Computed values

We ran LDA on a neutral N vacancy (next to 3 V and 3 Zr) in ZrTiVN3 (space group P3m1) (24-atom cell, from the pure elements) (remark: doubtful: it includes the strain energy of another functional's geometry) and found that its defect formation energy is 3.16 eV.
We ran PBEsol on the point defect V_Ge× in PtTiGe (space group I4̄m2) (biaxial ε∥ = +0.8%, (001) plane in the ordered lattice's basis, cell size 24 atoms, μi at pure-element values) and found that its defect formation energy is 4.12 eV.
We ran PET-OMat-S (machine-learned potential) on the point defect As_In× (site 3 of 4) in AlIn₄As₅ (space group Cm) (30-atom host supercell, chemical potentials taken from the elemental phases) and found that its defect formation energy is 1.38 eV.
When the point defect V_Te× (site 3 of 3) in MoWSTe₃ (space group P3m1) (24-atom host supercell, chemical potentials taken from the elemental phases) is calculated with rev-vdW-DF2, the defect formation energy is 2.62 eV.
When the point defect Al_Pt× in B2 AlPt (32-atom simulation cell, Pt-rich chemical potentials) is calculated with PET-OMAD-S (machine-learned potential), the defect formation energy is 3.61 eV.
We ran SevenNet-0 (machine-learned potential) on the point defect V_Al× (site 1 of 2) in Al₂Sc₂YN₅ (space group R3m) (40-atom host supercell, chemical potentials taken from the elemental phases) and found that its defect formation energy is 6.50 eV.
When the point defect Oᵢ× in GaIn₄As₅ (space group Cm) (30-atom host supercell, chemical potentials taken from the elemental phases) is calculated with WC (remark: doubtful: it includes the strain energy of another functional's geometry), the defect formation energy is -1.01 eV.
We ran PET-OMAD-S (machine-learned potential) on the point defect V_C× (next to 3 Nb and 3 Ta) in NbTa₃C₄ (space group R3̄m) (32-atom host supercell, chemical potentials taken from the elemental phases) and found that its defect formation energy is 0.19 eV.